HSE06-D3(BJ)//r2SCAN+rVV10 gives the reaction O-H* + Ru(chd)(CO)3 → O-Ru(CO)3(chd·H)* (Ru(chd)(CO)3 = tricarbonyl(1,3-cyclohexadiene)ruthenium) on amorphous SiO2 with 4.1 OH/nm² (surface cell area 1.45 nm²) (remark: not checked against measurements; one patch of a glass that a learned potential made; the slab has a lower form) an energy of the adsorbed products relative to the separated reactants of -0.61 eV. RPBE//rev-vdW-DF2 gives CO2(ads) → CO(ads) + O(ads) on Ir(111) at a CH precoverage of 3.9 nm⁻² (supercell area of 1.03 nm²) (remark: not checked against measurements) a ΔE of reaction with adsorbates at infinite separation of 0.18 eV. HSE06-D3(BJ)//r2SCAN+rVV10 gives the reaction SiHCl* → SiCl* + H* (decomposition of an adsorbed fragment; the group's H moves to a surface Ge atom that is bonded to its site) bridging neighbouring atoms of two dimers in one row (Ge and Ge) on otherwise clean 1 ML Ge/Si(001)-(2×1) (2.36 nm² supercell) (remark: not checked against measurements; the initial surface has a lower form) an E_rxn to the product, at the best site located of -0.35 eV. r2SCAN+rVV10 gives the reaction Hf(OiPr)4 → Hf(OiPr)3* + OiPr* (Hf(OiPr)4 = tetraisopropoxohafnium) at a full inhibitor layer of butanethiol (bound by BuSH → C4H9* + S* + ½ H2; 2.7 per nm²), less one molecule per cell, on W (110), bare (surface cell area 1.48 nm²) (remark: not checked against measurements; the inhibitors move aside, over an unknown barrier) an energy of the adsorbed products relative to the separated reactants of -1.42 eV. ωB97M-V//r2SCAN+rVV10 predicts that the reaction C3H9OSi* + H2O → C3H10OSi + OH* at a full inhibitor layer of (dimethylamino)trimethylsilane (bound by SiMe3(NMe2) + H* → SiC3H9* + C2H7N; 3.0 per nm²) on hydroxylated monoclinic ZrO2(-111) with 4.5 bridging OH nm⁻² (surface cell area 1.33 nm²) (remark: r2SCAN+rVV10 missed its lab check on layers' densities and losses) has an energy of the adsorbed products relative to the separated reactants of -0.07 eV, a ΔE_r for non-interacting reactants going to non-interacting products of 0.86 eV and a desorption energy E_des of the gas-phase product of 0.93 eV. rev-vdW-DF2 gives the reaction CH3NC(CH3)NC* → CH2NC(CH3)NC* + H* on Ni(111) (remark: not checked against measurements) a ΔE of reaction with adsorbates at infinite separation of 0.06 eV. optB88-vdW//rev-vdW-DF2 gives HCl* → Cl* + H* on hexagonal MoSi2(10-11) (Si-terminated) (remark: not checked against measurements) a ΔE of reaction with adsorbates at infinite separation of -1.52 eV. rev-vdW-DF2//r2SCAN+rVV10 gives the reaction imidazole → N2C3H3* + H* (by N-H scission) on Cu (111), bare (surface cell area 0.88 nm²) (remark: not checked against measurements) a reaction energy from the separated reactants to the adsorbed products, with the surface annealed of -0.17 eV.